Q: What does the free ion's multiplets give for LiPrPtSn [F-43m]?
A: The effective magnetic moment of the free f ion at 300 K is 3.6 Bohr magnetons.